Simulation summary

According to PET-OMAD-S+D3(BJ) (machine-learned potential), ordered In₀.₂₅Ga₀.₂₅Al₀.₅Sb in No. 115 (remark: without LO-TO splitting) has a top zone-centre optical mode of 332 cm⁻¹.
At the PBEsol level, Ta6GaAl in Pm-3 shows a cell volume per atom of 17.0 Å3/atom.
According to PBEsol, ErS₂ in No. 129 has a magnetic moment per atom of 0.92 Bohr magnetons per atom.
According to PBE, NiMo in No. 221 (remark: doubtful: the cell is unstable against strain in DFT) has a second-order elastic constant C11 of 110.8 GPa, a second-order elastic constant C12 of 292.1 GPa and a second-order elastic constant C44 of 82.07 GPa.
At the PBEsol level, Sr₂CaTa₃O₉ in No. 123 shows a cell volume per atom of 12.9 Å3/atom.
At the revPBE level, CrNi₆Al in No. 123 shows a N(E) within ~0.2 eV of EF of 1.169 states/eV per atom, a DOS spin polarization near EF of 62.96 % and a maximum atom-resolved spin moment of 1.689 μ_B.
At the PBEsol level, CdGePAs in No. 160 (ε = -3% along [0001], all other strain components zero) shows a calculated band-gap energy of 0.00 eV.
According to WC, VC in P-6m2 (-2% biaxial strain in the (0001) plane) has a N(E) within ~0.2 eV of EF of 0.801 states/eV per atom, an average vF of 2.755 10⁵ m/s, a DOS spin polarization near EF of -17.23 %, a maximum atom-resolved spin moment of 0.523 μ_B, an energy relative to the unstrained structure of 13.17 meV atom⁻¹ and an average in-plane stress (tensile positive) of -11.97 GPa.
According to HSE06@PBE, Al₅InWO₁₂ in No. 1 (+0.5% (001) biaxial strain) has a calculated direct gap Eg,dir of 4.868 eV.
At the SevenNet-0 (machine-learned potential) level, ZnSnN2 in R3m (+2.25% biaxial strain in the (11-20) plane, other dimensions held) shows an energy relative to the unstrained structure of 12.74 meV atom⁻¹ and an average in-plane stress (tensile positive) of 6.085 GPa.
According to PET-OMat-S (machine-learned potential), Th₂Cu in No. 140 has a VRH shear modulus G of 17.65 GPa, a Young's modulus E in the Hill approximation of 48.57 GPa, a second-order elastic constant C11 of 85.93 GPa, a second-order elastic constant C12 of 67.04 GPa, a second-order elastic constant C13 of 50.20 GPa and a second-order elastic constant C33 of 83.89 GPa.
According to SevenNet-l3i5 (machine-learned potential), LiBiCr₄O₈ in No. 119 (uniaxial strain ε = +3.6% along [100]) (remark: doubtful) has an energy relative to the unstrained structure of 4.083 meV atom⁻¹ and an applied uniaxial stress (σ > 0 for tension) of 3.081 GPa.
At the PBEsol level, ordered Ga₀.₅Al₀.₅Sb in No. 160 (+1.2% (0001) biaxial strain) shows an energy relative to the unstrained structure of 2.816 meV atom⁻¹ and an average in-plane stress (tensile positive) of 1.321 GPa.
At the PBE level, TiAlO₃ in No. 161 shows a N(E) within ~0.4 eV of EF of 0.498 states/eV per atom, a DOS spin polarization near EF of 95.00 % and a maximum atom-resolved spin moment of 0.688 μ_B.
At the PBE+D3(BJ) level, ordered Al₀.₅Ga₀.₅N in No. 123 (uniaxial strain ε = -0.5% along [110]) shows a cell volume per atom of 8.9 Å3/atom.
At the PET-OMat-S (machine-learned potential) level, Ti₂AlCu in No. 123 shows a VRH shear modulus G of 48.33 GPa, a Young's modulus E in the Hill approximation of 127.2 GPa, a second-order elastic constant C11 of 150.9 GPa, a second-order elastic constant C12 of 93.00 GPa, a second-order elastic constant C13 of 101.0 GPa and a second-order elastic constant C33 of 146.7 GPa.